Computed values

HfO2:(In,Nb) in the polar Pca2₁ phase, on 12.5% and 12.5% of cation sites respectively, mechanically free, single Hf24In4Nb4O64 SQS, monodomain, long axis as 1, polarization as 3, sign of P taken from the fluorite reference by r2SCAN+rVV10 (remark: not checked against measurements) -> piezoelectric strain constant d33 -2.2 pm/V, piezoelectric strain constant d31 -5.7 pm/V, piezoelectric strain constant d32 -1.5 pm/V, piezoelectric strain constant d15 -4.1 pm/V, piezoelectric strain constant d24 7.3 pm/V, d33,f (clamped film, along c) -4.15 pm/V
lithium- and silicon-codoped wurtzite GaN, with 12.5% and 25% of cation sites occupied, respectively, zero pressure, one Ga30Si12Li6N48 SQS, single-domain state by DFT-HSE06 (remark: the same calculation in r2SCAN+rVV10 missed its lab check) -> piezoelectric strain constant d33 2.6 pm/V, piezoelectric strain constant d31 -1.3 pm/V, piezoelectric strain constant d15 -2.5 pm/V, d33,f (clamped film, along c) 2.02 pm/V
Ca-doped wurtzite ZnO with Ca on 41.7% of cation sites, zero pressure, one Zn28Ca20O48 SQS, single-domain state by DFT (LDA) (remark: the same calculation in r2SCAN+rVV10 missed its lab check; uncertain, as one strain is very soft) -> piezoelectric strain constant d33 139.9 pm/V, piezoelectric strain constant d31 -53.2 pm/V, piezoelectric strain constant d15 -9.0 pm/V
HfO2:(Ca,Nb) in the polar Pca2₁ phase, on 3.12% and 6.25% of cation sites respectively, mechanically free, single Hf29Nb2CaO64 SQS, monodomain, long axis as 1, polarization as 3, sign of P taken from the fluorite reference by DFT-PBEsol (remark: not checked against measurements) -> piezoelectric strain constant d33 -1.9 pm/V, piezoelectric strain constant d31 -3.1 pm/V, piezoelectric strain constant d32 -1.9 pm/V, piezoelectric strain constant d15 -2.5 pm/V, piezoelectric strain constant d24 8.4 pm/V, d33,f (clamped film, along c) -3.46 pm/V
In-doped wurtzite Al0.83Sc0.17N with In on 12.5% of cation sites, zero pressure, one Al34Sc8In6N48 SQS, single-domain state by r2SCAN+rVV10 (remark: this method missed its lab check) -> piezoelectric strain constant d33 9.9 pm/V, piezoelectric strain constant d31 -4.0 pm/V, piezoelectric strain constant d15 -3.4 pm/V, d33,f (clamped film, along c) 6.40 pm/V
magnesium- and zirconium-codoped wurtzite GaN, with 8.33% and 8.33% of cation sites occupied, respectively, zero pressure, one Ga40Mg4Zr4N48 SQS, single-domain state by r2SCAN+rVV10 (remark: this method missed its lab check) -> piezoelectric strain constant d33 5.5 pm/V, piezoelectric strain constant d31 -2.4 pm/V, piezoelectric strain constant d15 -3.7 pm/V, d33,f (clamped film, along c) 3.89 pm/V
AlN (wurtzite), O content 6.25% of anion sites, compensating cation vacancies 2.08% of cation sites, relaxed lattice, Al47N45O3 simulation cell, single ferroelectric domain by DFT-r2SCAN (remark: the same calculation in r2SCAN+rVV10 missed its lab check) -> piezoelectric strain constant d33 5.2 pm/V, piezoelectric strain constant d31 -2.2 pm/V, piezoelectric strain constant d15 -2.6 pm/V, d33,f (clamped film, along c) 3.92 pm/V
wurtzite AlN with Mg on 8.33% of the cation sites and Zr on 8.33% of the cation sites, stress-free, one quasi-random Al40Mg4Zr4N48 cell, single domain by DFT-r2SCAN (remark: the same calculation in r2SCAN+rVV10 missed its lab check) -> piezoelectric strain constant d33 8.6 pm/V, piezoelectric strain constant d31 -3.3 pm/V, piezoelectric strain constant d15 -2.9 pm/V, d33,f (clamped film, along c) 6.10 pm/V
wurtzite GaN with Ca on 16.7% of the cation sites and Si on 16.7% of the cation sites, stress-free, one quasi-random Ga32Ca8Si8N48 cell, single domain by DFT-PBEsol (remark: the same calculation in r2SCAN+rVV10 missed its lab check; functionals disagree widely) -> piezoelectric strain constant d33 4.4 pm/V, d33,f (clamped film, along c) 2.80 pm/V
ZrO2 (Pca2₁) doped with Sn at 6.25% of the cation sublattice, mechanically free, single Zr30Sn2O64 SQS, monodomain, long axis as 1, polarization as 3, sign of P taken from the fluorite reference by DFT-HSE06 (remark: not checked against measurements) -> piezoelectric strain constant d33 -2.7 pm/V, piezoelectric strain constant d31 -8.9 pm/V, piezoelectric strain constant d32 -2.3 pm/V, piezoelectric strain constant d15 -6.5 pm/V, piezoelectric strain constant d24 6.1 pm/V, d33,f (clamped film, along c) -5.00 pm/V
wurtzite Al0.75Sc0.25N:C,O (4.17% C and 4.17% O on an anion-site basis), zero pressure, one Al36Sc12C2N44O2 SQS, single-domain state by r2SCAN+rVV10 (remark: this method missed its lab check) -> piezoelectric strain constant d33 17.1 pm/V, piezoelectric strain constant d31 -6.1 pm/V, piezoelectric strain constant d15 -2.3 pm/V, d33,f (clamped film, along c) 10.58 pm/V
polar o-ZrO2 with 6.25% of the cations replaced by Ba and 3.12% of the O sites left vacant as compensation, mechanically free, single Zr30Ba2O62 SQS, monodomain, long axis as 1, polarization as 3, sign of P taken from the fluorite reference by DFT-PBEsol (remark: not checked against measurements) -> piezoelectric strain constant d33 -3.2 pm/V, piezoelectric strain constant d31 -1.5 pm/V, piezoelectric strain constant d32 -6.0 pm/V, piezoelectric strain constant d15 -5.3 pm/V, piezoelectric strain constant d24 6.9 pm/V, d33,f (clamped film, along c) -5.54 pm/V
wurtzite ZnO with Be on 25% of the cation sites, stress-free, one quasi-random Zn36Be12O48 cell, single domain by DFT-HSE06 (remark: the same calculation in r2SCAN+rVV10 missed its lab check; functionals disagree widely) -> piezoelectric strain constant d33 5.5 pm/V, d33,f (clamped film, along c) 2.73 pm/V
La,F-codoped polar orthorhombic ZrO2 (Pca2₁) with La on 3.12% of cation sites and F on 1.56% of anion sites, mechanically free, single Zr31LaO63F SQS, monodomain, long axis as 1, polarization as 3, sign of P taken from the fluorite reference by r2SCAN+rVV10 (remark: not checked against measurements) -> piezoelectric strain constant d33 -3.0 pm/V, piezoelectric strain constant d31 -2.8 pm/V, piezoelectric strain constant d32 -2.9 pm/V, piezoelectric strain constant d15 -3.2 pm/V, piezoelectric strain constant d24 8.7 pm/V, d33,f (clamped film, along c) -4.81 pm/V
B-doped wurtzite GaN with B on 25% of cation sites, zero pressure, one Ga36B12N48 SQS, single-domain state by DFT-HSE06 (remark: the same calculation in r2SCAN+rVV10 missed its lab check) -> piezoelectric strain constant d33 0.8 pm/V, piezoelectric strain constant d31 -0.8 pm/V, piezoelectric strain constant d15 -1.5 pm/V, d33,f (clamped film, along c) 0.34 pm/V
wurtzite AlN with Yb on 33.3% of the cation sites, stress-free, one quasi-random Al32Yb16N48 cell, single domain by DFT (LDA) (remark: the same calculation in r2SCAN+rVV10 missed its lab check) -> piezoelectric strain constant d33 21.6 pm/V, piezoelectric strain constant d31 -8.8 pm/V, piezoelectric strain constant d15 -4.1 pm/V, d33,f (clamped film, along c) 10.91 pm/V
wurtzite AlN co-doped with Zn on 4.17% of cation sites and O on 4.17% of anion sites, zero pressure, one Al46Zn2N46O2 SQS, single-domain state by DFT-r2SCAN (remark: the same calculation in r2SCAN+rVV10 missed its lab check) -> piezoelectric strain constant d33 5.0 pm/V, piezoelectric strain constant d31 -2.0 pm/V, piezoelectric strain constant d15 -2.5 pm/V, d33,f (clamped film, along c) 3.83 pm/V
Sc-doped wurtzite GaN with Sc on 20.8% of cation sites, zero pressure, one Ga38Sc10N48 SQS, single-domain state by DFT-r2SCAN (remark: the same calculation in r2SCAN+rVV10 missed its lab check) -> piezoelectric strain constant d33 6.3 pm/V, piezoelectric strain constant d31 -2.7 pm/V, piezoelectric strain constant d15 -3.2 pm/V, d33,f (clamped film, along c) 4.25 pm/V
Hf0.5Zr0.5O2:(Gd,Ta) in the polar Pca2₁ phase, on 12.5% and 12.5% of cation sites respectively, mechanically free, single Hf12Zr12Gd4Ta4O64 SQS, monodomain, long axis as 1, polarization as 3, sign of P taken from the fluorite reference by DFT-r2SCAN (remark: not checked against measurements) -> piezoelectric strain constant d33 -2.7 pm/V, piezoelectric strain constant d31 -7.2 pm/V, piezoelectric strain constant d32 -2.1 pm/V, piezoelectric strain constant d15 -5.3 pm/V, piezoelectric strain constant d24 8.7 pm/V, d33,f (clamped film, along c) -5.06 pm/V
beryllium- and titanium-codoped wurtzite AlN, with 12.5% and 12.5% of cation sites occupied, respectively, zero pressure, one Al36Be6Ti6N48 SQS, single-domain state by DFT-PBEsol (remark: the same calculation in r2SCAN+rVV10 missed its lab check) -> piezoelectric strain constant d33 13.5 pm/V, piezoelectric strain constant d31 -4.7 pm/V, piezoelectric strain constant d15 -2.1 pm/V, d33,f (clamped film, along c) 8.98 pm/V
polar o-HfO2 with 6.25% of the cations replaced by Al and 1.56% of the O sites left vacant as compensation, mechanically free, single Hf30Al2O63 SQS, monodomain, long axis as 1, polarization as 3, sign of P taken from the fluorite reference by DFT-PBEsol (remark: not checked against measurements) -> piezoelectric strain constant d33 -2.3 pm/V, piezoelectric strain constant d31 -5.8 pm/V, piezoelectric strain constant d32 -1.9 pm/V, piezoelectric strain constant d15 -8.3 pm/V, piezoelectric strain constant d24 12.7 pm/V, d33,f (clamped film, along c) -4.29 pm/V
wurtzite Al0.75Sc0.25N with Zn on 8.33% of the cation sites and Si on 8.33% of the cation sites, stress-free, one quasi-random Al28Sc12Si4Zn4N48 cell, single domain by DFT-r2SCAN (remark: the same calculation in r2SCAN+rVV10 missed its lab check) -> piezoelectric strain constant d33 12.5 pm/V, piezoelectric strain constant d31 -4.7 pm/V, piezoelectric strain constant d15 -2.9 pm/V, d33,f (clamped film, along c) 7.98 pm/V
wurtzite AlN with substitutional Be on 12.5% of cations, charge-compensated by N vacancies on 4.17% of the N sublattice, zero pressure, one Al42Be6N46 SQS, single-domain state by DFT (LDA) (remark: the same calculation in r2SCAN+rVV10 missed its lab check) -> piezoelectric strain constant d33 6.5 pm/V, piezoelectric strain constant d31 -2.7 pm/V, piezoelectric strain constant d15 -3.1 pm/V, d33,f (clamped film, along c) 4.76 pm/V
zinc- and hafnium-codoped wurtzite AlN, with 16.7% and 16.7% of cation sites occupied, respectively, zero pressure, one Al32Zn8Hf8N48 SQS, single-domain state by DFT-HSE06 (remark: the same calculation in r2SCAN+rVV10 missed its lab check) -> piezoelectric strain constant d33 12.6 pm/V, piezoelectric strain constant d31 -4.7 pm/V, piezoelectric strain constant d15 -3.0 pm/V, d33,f (clamped film, along c) 8.14 pm/V